Simulation summary

compound & space group & case & functional & remark & result & expt. \\
\hline
F6FeLiRa(11-20) surface & P312 & 8.0 Å thick & r2SCAN+rVV10 & - & valence band maximum below the vacuum level 7.0 eV & - \\
Hf3MnIr2 & P4/mmm & neutral Ir-on-Mn antisite, 24-atom cell & HSE03 & - & near-Fermi-level density of states (DOS, window half-width ≈ 0.4 eV) 0.443 states/eV per atom & - \\
P & P-3m1 & sheet, 3L & r2SCAN+D3(BJ) & - & electron affinity 4.6 eV & - \\
Cs2TlSb & Imm2 & - & PET-OMAD-S+D3(BJ) (machine-learned potential) & doubtful: it relaxed to a cell whose proportions differ from the given one's by over 8% & atomic volume 39 Å^3/atom & - \\
majindeite (Mg2Mo3O8) & - & - & r2SCAN & doubtful: a label or description may not fit the structure that was computed & ΔHf -2.4 eV per atom & - \\
Fe3O3S2Sr2 & Pbam & neutral missing oxygen atom (6-fold site), 40-atom host supercell, chemical potentials taken from the elemental phases & r2SCAN & doubtful: it includes the strain energy of another functional's geometry & defect formation energy 4.3 eV & - \\
Ag2CdSSe3Si(010) surface & Cm & 4.1 Å thick & r2SCAN+D3(BJ)-ATM & - & valence band maximum below the vacuum level 5.7 eV & - \\
TaAl & P63/mmc & (11-20) surface, 8.7 Å film & r2SCAN & - & calculated E_gap 0.0 eV & bulk TaAl (phase not stated): band gap = 0 eV (metallic, no gap) \\